A chromium-on-silicon substitution (Cr_{Si}) in low quartz (SiO2) (net spin 2 μB at charge 0 and 3 μB at charge -1) was studied in r2SCAN + one-dimensional multiphonon theory with HSE06 coupling (remark: from an extrapolated curve; other routes probably dominate; such values missed their lab check badly, and real capture can be far faster), where its direct MPE hole capture cross section at 300 K (initial charge -1) equals 1.5e-22 cm².
An O atom (bonded to 2 Ga and 1 Zn; 3.29 Å from the defect) at an O vacancy holding one H (charge -1; as H on metal; the missing O was bonded to 1 Ga and 2 Zn; nearest metals Zn at 1.9 Å, Ga at 2.0 Å, Zn at 2.1 Å, Ga at 2.6 Å and Zn at 2.9 Å) in amorphous-phase InGaZnO4 was studied in HSE06 on r2SCAN geometries (remark: such values missed their lab check; a learned potential made the glass; metals trap two of the electrons, and in HSE06 such forms are almost never as stable as charge +1; includes a lasting rearrangement of the glass), where its ¹⁷O quadrupolar coupling constant C_Q equals 5.15 MHz.
Within r2SCAN+rVV10, a substrate-free HfO2 film 6 cation layers thick, cut parallel to the (001) plane of the monoclinic P21/c crystal (with 2 HCl taken up on each face per 26 Å² cell) (remark: not checked against measurements; sensitive to the arrangement of H; the k-mesh can miss a band edge) is found to have an EA (bulk band edge, mean of both faces) of 4.40 eV.
Within RPBE//rev-vdW-DF2, Ru(C6H6)(a) → Ru(a) + C6H6(a) on the (10-15) face of ruthenium is found to have an activation energy (Ea) relative to the adsorbed reactant state of 1.15 eV.